DFT-PBEsol predicts that thorium dodecaboride [Fm-3m] has an electronic DOS in a window of about ±0.4 eV centered on the Fermi energy of 0.129 states/eV per atom.
DFT-PBE gives MnPt3O8 (manganese platinum oxide) [C2/m] (+1.5% biaxial (001) strain at constant perpendicular cell length) an electronic DOS in a window of about ±0.4 eV centered on the Fermi energy of 0.300 states/eV per atom, a spin polarization near the Fermi level of 16.88 %, a largest on-site spin moment of 2.764 μ_B, an energy difference ΔE with respect to the unstrained lattice of 6.452 meV atom⁻¹ and an avg. in-plane stress (+ = tension) of 6.431 GPa.
RPBE predicts that Hf2Ta3CrC6 (hafnium tantalum chromium carbide) [Cm] has an electronic DOS in a window of about ±0.4 eV centered on the Fermi energy of 0.281 states/eV per atom, a spin polarization near the Fermi level of 1.20 % and a largest on-site spin moment of 2.049 μ_B.
DFT-PBE gives CrFeGa2 [P4/mmm] (+0.8% uniaxial strain along [110]) an electronic DOS in a window of about ±0.4 eV centered on the Fermi energy of 0.736 states/eV per atom, a largest on-site spin moment of 2.737 μ_B, an energy difference ΔE with respect to the unstrained lattice of 0.392 meV atom⁻¹ and a longitudinal stress in uniaxial tension (+) or compression (−) of 1.413 GPa.
DFT-r2SCAN gives Hf2TiNbN4 (hafnium titanium niobium nitride) [Imma] (ordering with Imma symmetry, 46% of pairs unlike) an electronic DOS in a window of about ±0.4 eV centered on the Fermi energy of 0.355 states/eV per atom and a relative energy E_rel (reference: P2/m ordering) of 0.445 meV atom⁻¹.
DFT-PBE gives Li2NiCo3O8 (lithium nickel cobalt oxide) [R3m] (pressure: 3 GPa) an electronic DOS in a window of about ±0.4 eV centered on the Fermi energy of 0.567 states/eV per atom, a spin polarization near the Fermi level of 19.04 % and a largest on-site spin moment of 1.506 μ_B.
DFT-PBE predicts that HfTiSi4 (hafnium titanium silicide) [P2/c] has an electronic DOS in a window of about ±0.4 eV centered on the Fermi energy of 0.337 states/eV per atom.
LDA+SOC predicts that SiSn [R3m] (remark: doubtful) has an electronic DOS in a window of about ±0.4 eV centered on the Fermi energy of 0.151 states/eV per atom.
DFT-PBEsol predicts that Sc5YN6 (scandium yttrium nitride) [C2/m] (uniaxially strained by +1% along [100]) has an electronic DOS in a window of about ±0.4 eV centered on the Fermi energy of 0.042 states/eV per atom, an energy difference ΔE with respect to the unstrained lattice of 1.276 meV atom⁻¹ and a longitudinal stress in uniaxial tension (+) or compression (−) of 3.437 GPa.
DFT-r2SCAN gives Mo6InS8 [R-3] (-1.5% biaxial strain in the (0001) plane) (remark: doubtful) an electronic DOS in a window of about ±0.4 eV centered on the Fermi energy of 0.475 states/eV per atom.
rev-vdW-DF2 predicts that nickel oxide [P4/nmm] (constrained to the SnO lattice) has an electronic DOS in a window of about ±0.4 eV centered on the Fermi energy of 0.909 states/eV per atom, a spin polarization near the Fermi level of -43.06 % and a largest on-site spin moment of 0.880 μ_B. Measurements on unstrained NiO (Fm-3m) find an ordered moment of 2 μB (for Ni, bulk).
DFT-PBE gives KCsNO8I [I-4m2] (uniaxially strained by +2.4% along [110]) (remark: doubtful: the average over energy may be far from the value at the Fermi level itself, and can even change the other way) an electronic DOS in a window of about ±0.4 eV centered on the Fermi energy of 0.639 states/eV per atom.